zinc-blende InP (F-43m), B on In's site next to interstitial H, charge +1, C3v symmetry, local vibrational mode: the 4th highest of 10 by DFT (r2SCAN) → share of the mode's kinetic energy (on the defect's B) 0.79, share of the mode's kinetic energy (on a P 1.97 Å from the defect's B, the highest in share of 3 such) 0.07, share of the mode's kinetic energy (on a P 1.97 Å from the defect's B, the 2nd highest in share of 3 such) 0.07, share of the mode's kinetic energy (on a P 1.97 Å from the defect's B, the 3rd highest in share of 3 such) 0.07, angle of the motion from a ⟨111⟩ direction (for the defect's B) 0 degrees
Hf(HF)(NH)F₃* → Hf(NH)F₃* + HF* on Hf/N-terminated HfN(100) by rev-vdW-DF2 (remark: freeing the products takes more than this barrier; a reactant or product has no intact minimum) → Hf-F distance in the transition state (breaking bond) 3.66 Å, magnitude of the transition state's imaginary frequency (rigid slab) 41 cm-1, net Bader charge on the adsorbate in the transition state -1.13 e, zero-point correction to the forward barrier 0.00 eV
interstitially incorporated O close to where the SiO₂ film meets the 4H-SiC(11-20) substrate, 0.8 Å into the amorphous SiO2 from interface 1, bonded to 2 Si at charge +1, bonded to 2 Si at charge -2 by hybrid DFT (HSE06) (remark: one site in one model; shallow levels aren't counted; its rebonding leaves an atom further out short of a bond; the defect moves or rebonds away from this site; a charge may be bound only by the small cell; its depth differs with its charge) → stable charge with the Fermi level at the VBM of 4H-SiC 1 e, stable charge with the Fermi level at the CBM of 4H-SiC -2 e
α-cristobalite SiO₂(101) surface with 4.9 single silanol groups per nm², loss peak (mostly the O-H stretch of OH bonded to Si) in the infrared difference spectrum (after less before, reacting groups only, field normal to the surface, 20 cm-1 line width) of the step O-SiMe3* + SiCl4 → O-SiCl3* + SiMe3Cl (earlier: SiMe3(NMe2) binds at O-H and loses NMe2 as HNMe2), 1.6 nm² cell by r2SCAN+rVV10 (remark: such values missed their lab check in r2SCAN+rVV10; the product may have lower forms) → harmonic wavenumber 3783 cm-1
reaction Ru(acac)2(CO)2* → Ru(acac)2(CO)* + CO* on Ru(10-15) precovered with 5.9 NH per nm², 1.69 nm² cell, acac: acetylacetonate by RPBE//rev-vdW-DF2 (remark: the layer rearranges into a higher form than its reference, and a lower one may exist; the search may have missed a lower arrangement of the layer; the barrier may be far too high, as the top wasn't joined to the reactant; no saddle, as the path falls straight to the products) → energy of the proposed path's top relative to the gas-phase reactant 1.35 eV
gas-phase dissociative electron attachment e⁻ + PdCpH → PdCp + H⁻ by ωB97M-V//ωB97X-D3(BJ) (remark: not checked against measurements; a structure keeps a stray imaginary mode) → thermochemical threshold energy at 0 K 1.57 eV
Sc substituting for Cu at the Σ5 (310)[001] symmetric tilt grain boundary in fcc Cu, one Sc atom per 0.20 nm² of boundary, pulled along its normal at 0 K with the lateral lattice held, 40-site bicrystal 3.6 Å across at its narrowest with boundaries 12 Å apart by RPBE (remark: not checked against measurements) → change in the ideal tensile strength from the clean boundary's 16.8 %
theta-Al2O3 (C2/m), N on O's site next to a vacancy of Al, charge +1, spin 1/2, on the Al site with 4 O at a mean 1.77 Å and the O site with 3 Al at a mean 1.83 Å, about C1 symmetry, nucleus: Al with 6 O at 1.83 to 2.00 Å, 2.7 Å from the atom with the most spin by r2SCAN on HSE06 geometries → quadrupole coupling eQVzz/h of ²⁷Al 3.53 MHz, net spin on the atom (in its Voronoi cell) 0.015 electrons
amorphous oxide with a metal composition of In:Ga:Zn = 4:1:1, In atom (bonded to 5 O at 2.06 to 2.26 Å), defect-free, quenched sample 5 by DFT (r2SCAN) (remark: such values missed their lab check, which had only other elements; a learned potential made the glass) → quadrupole coupling C_Q of ¹¹⁵In 155 MHz, field-gradient asymmetry η 0.61
gaseous Hf(vinyl)(NMe2)3, name: tris(dimethylamido)(vinyl)hafnium by ωB97X-D3(BJ) → Hirshfeld charge on the Hf atom 0.68 e, Hirshfeld charge on the vinyl ligand -0.25 e, Hirshfeld charge on each dimethylamido ligand -0.13 e
the aqueous cleavage of the Sc-N bond of Sc(OH)F(H2O)-NHSc(OH)2(H2O) (a cluster model of ScN) by F⁻, 3 further explicit waters, etchant at 1 mol/L, a path on which the metal first binds the new group by PBE0-D3(BJ)/SMD//B3LYP-D4 (remark: this method missed its lab check; includes the metal's uptake of water; the metal may hold too few waters; forms with a further bridge, which can be much lower, were left out) → Gibbs energy of the reactant complex relative to the separated reactants (25 °C) -41.1 kJ/mol, Gibbs energy of the first transition state relative to the separated reactants (Sc-F forms, 25 °C) -5.7 kJ/mol, Gibbs energy of the intermediate relative to the separated reactants (with the bond whole and a new group other than water on the metal, 25 °C) -68.2 kJ/mol, Gibbs energy of the second transition state relative to the separated reactants (Sc-N breaks and H transfer, 25 °C) -17.0 kJ/mol, Gibbs energy of the product complex relative to the separated reactants (25 °C) -125.0 kJ/mol
hexagonal La₂O₃ (#164), fluorine at the oxygen position neighboring strontium at the lanthanum position (FO–SrLa), charge 0, on the O site with 6 La at 2.73 Å, atom: O with 3 La at 2.33 to 2.42 Å and 1 Sr at 2.40 Å, 2.4 Å from the defect by HSE06 ΔSCF on r2SCAN geometries (remark: such values missed their lab check) → core-level O 1s binding-energy shift (relative to the same site in the perfect crystal) -0.15 eV, core-level O 1s binding-energy shift (relative to the mean over O's sites in the perfect crystal) -0.01 eV
perovskite BaTiO₃ with 2 Ba replaced by Sr and 2 Ti by Zr in a supercell of 8 formula units, one quasi-random cell, stress-free, space group Cm, pseudocubic axes a ≤ b ≤ c, single domain at 0 K and fixed strain by r2SCAN+rVV10 with PBEsol's Born charges and ε∞ (remark: this method missed its lab check; the cell is polar, so this may be a frozen ferroelectric's response) → permittivity between fields of ±1 MV/cm (along b) 54.6, polarization induced by 1 MV/cm (along b, in the stiffer sense) 4.19 μC/cm², energy density stored at 1 MV/cm (along b, in the stiffer sense) 2.04 J/cm³, polarization induced by 1 MV/cm (along b, in the softer sense) 5.30 μC/cm², energy density stored at 1 MV/cm (along b, in the softer sense) 2.82 J/cm³
Ba,Nb-codoped polar orthorhombic ZrO₂ (Pca2₁) with 3.12% Ba and 6.25% Nb on the cation sites, stress-free, one quasi-random Zr29Nb2BaO64 cell, uniform polarization reversal through the tetragonal structure by DFT-PBEsol (remark: not checked against measurements) → switching barrier 38.9 meV per formula unit, energy of the reversed state relative to the start, with the dopants left in place -6.0 meV per formula unit, spontaneous polarization (half the charge switched along c) 54.2 μC/cm²
amorphous In-Zn oxide (In:Zn = 1:5), O atom (neighbours Zn at 1.93 Å (which has 4 O), Zn at 1.96 Å (4 O), Zn at 1.99 Å (4 O), Zn at 2.28 Å (4 O)), defect-free, quenched sample 4, 1 eV broadening, energy scale calibrated to ZnO's measured peak by r2SCAN with half a core hole (remark: not checked against measurements; a learned potential made the glass) → peak cross-section of the O K-edge absorption (1st of 3 peaks) 1.26 Mb, peak cross-section of the O K-edge absorption (2nd of 3 peaks) 0.70 Mb, peak cross-section of the O K-edge absorption (3rd of 3 peaks) 0.64 Mb
Zn-Hf co-doped wurtzite AlN with 16.7% Zn and 16.7% Hf on the cation sites, (0001) film at -1% biaxial strain, one quasi-random Al32Zn8Hf8N48 cell, lowest unconstrained path found for polarization reversal in 48 formula units by DFT (r2SCAN) (remark: not checked against measurements) → switching barrier 75.4 meV per formula unit
cuprite Cu₂O, platinum interstitial defect (Ptᵢ) by hybrid DFT (HSE06) (remark: the guest may have taken a host atom's site; this charge state isn't settled) → distance from the Pt atom to its nearest neighbour, O (charge +1) 2.01 Å
a free-standing (100) film of 6 cation layers cut from antipolar orthorhombic (Pbca) Hf0.5Zr0.5O2, indexed on a 10.0 × 5.2 × 5.1 Å cell, Hf and Zr in alternate planes, with 2 HCl taken up on each face per 27 Å² cell by r2SCAN+rVV10 (remark: not checked against measurements) → mean bond length of Cl bound to 1 cation (at the surface) 2.40 Å, mean Bader charge of Cl bound to 1 cation (at the surface) -0.63 e, mean bond length of O bound to 4 cations (at the surface) 2.17 Å, mean Bader charge of O bound to 4 cations (at the surface) -1.33 e, mean bond length of OH bound to 2 cations (at the surface) 2.16 Å, mean Bader charge of OH bound to 2 cations (at the surface) -0.67 e
reaction NiCp(NO)* → Ni(cyclo[CCHCHCHCH])(NO)* + H* on Al/Ni-terminated NiAl(110) precovered with 10.7 H per nm², 0.94 nm² cell by RPBE//rev-vdW-DF2 (remark: the barrier may be too high, as the path starts above the reactants' lowest state; the layer rearranges into a higher form than its reference, and a lower one may exist) → energy of the transition state relative to the gas-phase reactant 2.10 eV, energy of the transition state less that on the clean surface, both relative to the gas 0.80 eV
pristine Mo(110), band of the bend of CH bonded to two C and two Mo (mixed with the C-C stretch of CH bonded to two C and two Mo; C-C stretch of CH bonded to two C and Mo; the 5th highest in wavenumber of 7 such; one mode per cell) at the reacting site before the step C5H5* → C5H4* + H* (earlier: Cp is adsorbed alone), 1.1 nm² cell by rev-vdW-DF2 (remark: not checked against measurements) → infrared intensity (per cell, field normal to the surface) 3.4 km/mol
wurtzite AlN with Mg on 8.33% of the cation sites and Ti on 8.33% of the cation sites, (0001) film at +1% biaxial strain, one quasi-random Al40Mg4Ti4N48 cell, uniform polarization reversal through the layered hexagonal structure by HSE06 on r2SCAN+rVV10 geometries → calculated band gap (at the transition state) 2.2 eV
In-Ga-O in the amorphous phase (In:Ga at. ratio 1:5), Ga atom (bonded to 5 O; to 4 O without the defect; 2.35 Å from the defect) at an O vacancy (charge +2; the missing O was bonded to 3 Ga; nearest metals Ga at 1.6 Å, Ga at 2.4 Å, Ga at 3.1 Å, In at 3.3 Å and Ga at 3.6 Å) by DFT (r2SCAN) (remark: such values missed their lab check; a learned potential made the glass; includes a lasting rearrangement of the glass) → quadrupole coupling C_Q of ⁷¹Ga -20.7 MHz, field-gradient asymmetry η 0.63
NH₃-facilitated reaction of water with SiH₂F-SiH₃ (a silicon cluster model) that breaks the Si–Si bond in aqueous solution, 3 further explicit waters, etchant at 1 mol/L, associative path by ωB97M-V/C-PCM//B3LYP-D4 (remark: this method missed its lab check; the change with temperature is unreliable) → log10 of the Eyring rate per bond in s⁻¹ (80 °C, 1 mol/L of etchant) 4.9
bixbyite Sc₂O₃, magnesium at the scandium position neighboring nitrogen at the oxygen position (MgSc–NO), charge 0, on the Sc site with 6 O at 2.08 to 2.16 Å, atom: N with 1 O at 1.56 Å and 3 Sc at 2.04 to 2.24 Å, part of the defect by DFT (r2SCAN) → Bader charge of N (ground state) -1.01 e